Simulation summary

Al5W [P6322] by r2SCAN + spin-orbit coupling (remark: not checked against measurements) → squared Drude plasma frequency (ħω_p)² along a 17.7 eV², (ħω_p,c)² 12.7 eV²
bare a-InGaZnO4, intact adsorbed SiHMe3, coverage 0.86 per nm² by r2SCAN on r2SCAN+rVV10 geometries (remark: one small patch, and a learned potential made the glass; at best metastable, as a reacted form is lower) → vacuum-level shift upon adsorption (vs. the adsorbate-free surface) -0.90 eV
gamma-MoNi3, r2SCAN structure, axes a < c < b by r2SCAN + spin-orbit coupling + Boltzmann transport with a constant mean free path (remark: not checked against measurements) → orbital magnetoresistance with the field perpendicular to the current (three-axis average, field × mean free path = 100 T nm) 1.5 %, orbital magnetoresistance with the field perpendicular to the current (three-axis average, field × mean free path = 1000 T nm) 37 %, orbital contribution to the longitudinal magnetoresistance at Bλ = 100 T nm, averaged over x, y and z 0.37 %, orbital contribution to the longitudinal magnetoresistance at Bλ = 1000 T nm, averaged over x, y and z 11 %
hydroxylated α-Al2O3(0001) (15.3 bridging OH/nm²), C atom (in C4H12NSi; bonded to 3 H and Si; one of 2 alike) of the adsorbed product of the step O-H* + SiMe2(NMe2)2 → O-SiMe2(NMe2)* + HNMe2, coverage 0.73 per nm² by HSE06 ΔSCF on r2SCAN+rVV10 geometries (remark: its lab check passed, but had no case like this; the product may have lower forms) → carbon 1s ionisation energy referred to the adsorbate-free surface's vacuum level after calibration against a single measured line 288.67 eV